Calculations on a (11-3)-oriented Ca2TbRuO6 surface [P21/c, No. 14] with r2SCAN yield a surface energy of 1.28 J/m².

Calculations on a (100)-oriented YCoGa3Ge surface [Cmcm, No. 63] (treated as non-magnetic) with r2SCAN yield a surface energy of 1.18 J/m².

With r2SCAN, we obtain for a (210)-oriented Cu4TiTe4 surface [P-43m, No. 215] a surface energy of 0.46 J/m².

With r2SCAN+rVV10, we obtain for a (010)-oriented BaAu2SnS4 surface [C2221, No. 20] a surface energy of 0.48 J/m².